First-principles data

crystal  space group  case  functional  remark  result
rhombohedral Cd5S2Se2Te  R3m  -  DFT (r2SCAN)  doubtful: two programs disagree under PBEsol  lattice constant c 49.47 Å
orthorhombic Fr2Na2TeSe  Imma  -  DFT (PBEsol)  -  mean electronic relative permittivity 4.717; long-wavelength refractive index (mean over directions) 2.172
rhombohedral SbGaSSe2  R3m  -  AFQMC  -  cohesive energy 3.253 eV/atom
ceria (CeO2)  -  -1.5% biaxial strain in the (110) plane  DFT (r2SCAN)  -  energy relative to the unstrained cell 5.652 meV/atom; mean in-plane stress, positive in tension -4.576 GPa